Simulation summary

Q: What does PBEsol + dilute-defect thermodynamics give for orthorhombic CaSi (space group Cmcm) (0.2 at.% Ca-rich) (remark: the same calculation in r2SCAN missed its lab check on diffusion in compounds; a lower path may exist)?
A: The effective activation energy at 300 °C of diffusion by the Si antisite-vacancy pair, formation plus migration (along c) is 7.97 eV and the effective activation energy at 300 °C of diffusion by the Si interstitial, formation plus migration (along c) is 3.85 eV.